ML SnS (SnS structure), ε_zigzag = -2%, armchair axis fixed, relaxed from a polar configuration / LDA (remark: not checked against measurements) / σ_armchair (2D, tension positive): -0.19 N/m / zigzag component of the 2D stress (tension taken as positive): -0.67 N/m
2D SnTe (monolayer, SnS prototype), under +4% uniaxial strain along the armchair direction, zigzag lattice constant fixed, relaxed from a polar initial structure / r2SCAN+rVV10 (remark: not checked against measurements) / σ_armchair (2D, tension positive): 0.67 N/m / zigzag component of the 2D stress (tension taken as positive): 0.62 N/m